Computed values

formula & theory & remark & result \\
\hline
amorphous Al48Zr31La21 oxide & r²SCAN+rVV10 & a learned potential made the glass & harmonic heat capacity (500 K) 0.596 J/(g K); harmonic heat capacity (600 K) 0.620 J/(g K) \\
In₀.₆₅Sn₀.₃₅O₁.₆₈ glass & r²SCAN+rVV10 & a learned potential made the glass & harmonic heat capacity (100 K) 0.161 J/(g K); harmonic heat capacity (150 K) 0.235 J/(g K); harmonic heat capacity (200 K) 0.292 J/(g K); harmonic heat capacity (250 K) 0.333 J/(g K); harmonic heat capacity (300 K) 0.364 J/(g K); harmonic heat capacity (400 K) 0.401 J/(g K) \\
amorphous Co40B34Fe26 & r²SCAN & a learned potential made the glass & harmonic heat capacity (100 K) 0.218 J/(g K); harmonic heat capacity (150 K) 0.327 J/(g K); harmonic heat capacity (200 K) 0.400 J/(g K); harmonic heat capacity (250 K) 0.450 J/(g K); harmonic heat capacity (300 K) 0.484 J/(g K); harmonic heat capacity (400 K) 0.526 J/(g K) \\
non-crystalline Co₀.₈₆Hf₀.₁₄ & r²SCAN & a learned potential made the glass & harmonic heat capacity (100 K) 0.196 J/(g K); harmonic heat capacity (150 K) 0.255 J/(g K); harmonic heat capacity (200 K) 0.283 J/(g K); harmonic heat capacity (250 K) 0.298 J/(g K); harmonic heat capacity (300 K) 0.307 J/(g K); harmonic heat capacity (400 K) 0.317 J/(g K) \\
In₀.₅Hf₀.₂₄Zn₀.₁₄Sn₀.₁₂O₁.₆₁ glass & r²SCAN+rVV10 & a learned potential made the glass & harmonic heat capacity (100 K) 0.155 J/(g K); harmonic heat capacity (150 K) 0.224 J/(g K); harmonic heat capacity (200 K) 0.276 J/(g K); harmonic heat capacity (250 K) 0.314 J/(g K); harmonic heat capacity (300 K) 0.342 J/(g K); harmonic heat capacity (400 K) 0.376 J/(g K) \\
amorphous Si79K21 oxide & r²SCAN+rVV10 & a learned potential made the glass & harmonic heat capacity (100 K) 0.302 J/(g K); harmonic heat capacity (150 K) 0.442 J/(g K); harmonic heat capacity (200 K) 0.557 J/(g K); harmonic heat capacity (250 K) 0.652 J/(g K); harmonic heat capacity (300 K) 0.732 J/(g K); harmonic heat capacity (400 K) 0.853 J/(g K) \\
amorphous Fe75B18Ta7 & r²SCAN & a learned potential made the glass & harmonic heat capacity (100 K) 0.203 J/(g K); harmonic heat capacity (150 K) 0.284 J/(g K); harmonic heat capacity (200 K) 0.332 J/(g K); harmonic heat capacity (250 K) 0.362 J/(g K); harmonic heat capacity (300 K) 0.381 J/(g K); harmonic heat capacity (400 K) 0.403 J/(g K) \\
amorphous Ge38Ga30Te32 & r²SCAN+rVV10 & a learned potential made the glass & harmonic heat capacity (100 K) 0.197 J/(g K); harmonic heat capacity (150 K) 0.234 J/(g K); harmonic heat capacity (200 K) 0.252 J/(g K); harmonic heat capacity (250 K) 0.261 J/(g K); harmonic heat capacity (300 K) 0.266 J/(g K); harmonic heat capacity (400 K) 0.272 J/(g K) \\
Ta₀.₅₄Lu₀.₃₅Al₀.₁₁O₂.₀₄ glass & r²SCAN+rVV10 & a learned potential made the glass & harmonic heat capacity (500 K) 0.344 J/(g K); harmonic heat capacity (600 K) 0.357 J/(g K) \\
amorphous Zn50Sn38Ga12 oxide & r²SCAN+rVV10 & a learned potential made the glass & harmonic heat capacity (100 K) 0.192 J/(g K); harmonic heat capacity (150 K) 0.280 J/(g K); harmonic heat capacity (200 K) 0.347 J/(g K); harmonic heat capacity (250 K) 0.396 J/(g K); harmonic heat capacity (300 K) 0.432 J/(g K); harmonic heat capacity (400 K) 0.478 J/(g K) \\
Ta₀.₅₂Hf₀.₄₈O₂.₂₆ glass & r²SCAN+rVV10 & a learned potential made the glass & harmonic heat capacity (500 K) 0.333 J/(g K); harmonic heat capacity (600 K) 0.345 J/(g K) \\
amorphous Si46H27C14N13 at 2.032 g/cm³ & r²SCAN+rVV10 & a learned potential made the glass & harmonic heat capacity (100 K) 0.257 J/(g K); harmonic heat capacity (150 K) 0.433 J/(g K); harmonic heat capacity (200 K) 0.589 J/(g K); harmonic heat capacity (250 K) 0.722 J/(g K); harmonic heat capacity (300 K) 0.832 J/(g K); harmonic heat capacity (400 K) 0.993 J/(g K) \\
amorphous In$_{0.95}$Ge$_{0.05}$O$_x$ & r²SCAN+rVV10 & a learned potential made the glass & harmonic heat capacity (500 K) 0.419 J/(g K); harmonic heat capacity (600 K) 0.430 J/(g K) \\
Hf₀.₉₅Al₀.₀₅O₁.₉₈ glass & r²SCAN+rVV10 & a learned potential made the glass & harmonic heat capacity (100 K) 0.116 J/(g K); harmonic heat capacity (150 K) 0.172 J/(g K); harmonic heat capacity (200 K) 0.217 J/(g K); harmonic heat capacity (250 K) 0.251 J/(g K); harmonic heat capacity (300 K) 0.276 J/(g K); harmonic heat capacity (400 K) 0.308 J/(g K) \\
Zr₀.₉₁La₀.₀₉O₁.₉₆ glass & r²SCAN+rVV10 & a learned potential made the glass & harmonic heat capacity (100 K) 0.174 J/(g K); harmonic heat capacity (150 K) 0.274 J/(g K); harmonic heat capacity (200 K) 0.350 J/(g K); harmonic heat capacity (250 K) 0.406 J/(g K); harmonic heat capacity (300 K) 0.446 J/(g K); harmonic heat capacity (400 K) 0.495 J/(g K) \\
Hf₀.₃₅Al₀.₃₁Si₀.₂₆Zr₀.₀₈O₁.₈₄₅ glass & r²SCAN+rVV10 & a learned potential made the glass & harmonic heat capacity (500 K) 0.520 J/(g K); harmonic heat capacity (600 K) 0.545 J/(g K) \\
Zr₀.₉₁Ta₀.₀₉O₂.₀₄ glass & r²SCAN+rVV10 & a learned potential made the glass & harmonic heat capacity (500 K) 0.514 J/(g K); harmonic heat capacity (600 K) 0.531 J/(g K) \\
Zn₀.₅₂Ga₀.₃₈Si₀.₁O₁.₂₉ glass & r²SCAN+rVV10 & a learned potential made the glass & harmonic heat capacity (100 K) 0.229 J/(g K); harmonic heat capacity (150 K) 0.329 J/(g K); harmonic heat capacity (200 K) 0.407 J/(g K); harmonic heat capacity (250 K) 0.466 J/(g K); harmonic heat capacity (300 K) 0.510 J/(g K); harmonic heat capacity (400 K) 0.568 J/(g K) \\
amorphous Sb49Te29Se22 & r²SCAN+rVV10 & a learned potential made the glass & harmonic heat capacity (500 K) 0.217 J/(g K); harmonic heat capacity (600 K) 0.217 J/(g K) \\
zirconium yttrium hafnium oxynitride glass (Y/(Zr+Y+Hf) = 0.21, Hf/(Zr+Y+Hf) = 0.09, N/(N+O) = 0.08) & r²SCAN+rVV10 & a learned potential made the glass & harmonic heat capacity (500 K) 0.497 J/(g K); harmonic heat capacity (600 K) 0.512 J/(g K) \\
Al₀.₇₂Sr₀.₂₈O₁.₃₆ glass & r²SCAN+rVV10 & a learned potential made the glass & harmonic heat capacity (100 K) 0.236 J/(g K); harmonic heat capacity (150 K) 0.363 J/(g K); harmonic heat capacity (200 K) 0.469 J/(g K); harmonic heat capacity (250 K) 0.554 J/(g K); harmonic heat capacity (300 K) 0.620 J/(g K); harmonic heat capacity (400 K) 0.711 J/(g K) \\
non-crystalline Mo₀.₇₇Fe₀.₂₃ & r²SCAN & a learned potential made the glass; some cells are partly ordered & harmonic heat capacity (100 K) 0.181 J/(g K); harmonic heat capacity (150 K) 0.229 J/(g K); harmonic heat capacity (200 K) 0.252 J/(g K); harmonic heat capacity (250 K) 0.264 J/(g K); harmonic heat capacity (300 K) 0.271 J/(g K); harmonic heat capacity (400 K) 0.278 J/(g K) \\
Ge₀.₂₈Te₀.₇₂ glass & r²SCAN+rVV10 & a learned potential made the glass & harmonic heat capacity (100 K) 0.178 J/(g K); harmonic heat capacity (150 K) 0.200 J/(g K); harmonic heat capacity (200 K) 0.209 J/(g K); harmonic heat capacity (250 K) 0.213 J/(g K); harmonic heat capacity (300 K) 0.216 J/(g K); harmonic heat capacity (400 K) 0.219 J/(g K) \\
As₀.₄₂S₀.₅₈ glass & r²SCAN+rVV10 & a learned potential made the glass & harmonic heat capacity (100 K) 0.280 J/(g K); harmonic heat capacity (150 K) 0.359 J/(g K); harmonic heat capacity (200 K) 0.406 J/(g K); harmonic heat capacity (250 K) 0.434 J/(g K); harmonic heat capacity (300 K) 0.452 J/(g K); harmonic heat capacity (400 K) 0.471 J/(g K) \\
C-Si-H glass (35 at.% Si and 23 at.% H, balance C, mass density 2.383 g cm⁻³) & r²SCAN+rVV10 & a learned potential made the glass & harmonic heat capacity (500 K) 1.17 J/(g K); harmonic heat capacity (600 K) 1.26 J/(g K) \\
amorphous Al63Zr37 oxide & r²SCAN+rVV10 & a learned potential made the glass & harmonic heat capacity (100 K) 0.191 J/(g K); harmonic heat capacity (150 K) 0.323 J/(g K); harmonic heat capacity (200 K) 0.436 J/(g K); harmonic heat capacity (250 K) 0.526 J/(g K); harmonic heat capacity (300 K) 0.594 J/(g K); harmonic heat capacity (400 K) 0.685 J/(g K) \\
amorphous Hf$_{0.76}$La$_{0.19}$Si$_{0.05}$O$_x$ & r²SCAN+rVV10 & a learned potential made the glass & harmonic heat capacity (500 K) 0.335 J/(g K); harmonic heat capacity (600 K) 0.346 J/(g K) \\
Ge₀.₁₄Sb₀.₂₂Se₀.₆₄ glass & r²SCAN+rVV10 & a learned potential made the glass & harmonic heat capacity (500 K) 0.280 J/(g K); harmonic heat capacity (600 K) 0.282 J/(g K) \\
Nb₀.₇₃Ge₀.₂₇O₂.₃₆₅ glass & r²SCAN+rVV10 & a learned potential made the glass & harmonic heat capacity (500 K) 0.585 J/(g K); harmonic heat capacity (600 K) 0.607 J/(g K) \\
amorphous Bi43Pb37Ba20 oxide & r²SCAN+rVV10 & a learned potential made the glass & harmonic heat capacity (100 K) 0.137 J/(g K); harmonic heat capacity (150 K) 0.173 J/(g K); harmonic heat capacity (200 K) 0.197 J/(g K); harmonic heat capacity (250 K) 0.214 J/(g K); harmonic heat capacity (300 K) 0.225 J/(g K); harmonic heat capacity (400 K) 0.238 J/(g K) \\
C-H-Si glass (37 at.% H and 11 at.% Si, balance C, mass density 1.723 g cm⁻³) & r²SCAN+rVV10 & a learned potential made the glass & harmonic heat capacity (500 K) 1.47 J/(g K); harmonic heat capacity (600 K) 1.64 J/(g K) \\
amorphous Hf51Y28Al21 oxynitride with 47% N & r²SCAN+rVV10 & a learned potential made the glass & harmonic heat capacity (100 K) 0.132 J/(g K); harmonic heat capacity (150 K) 0.196 J/(g K); harmonic heat capacity (200 K) 0.247 J/(g K); harmonic heat capacity (250 K) 0.286 J/(g K); harmonic heat capacity (300 K) 0.315 J/(g K); harmonic heat capacity (400 K) 0.353 J/(g K) \\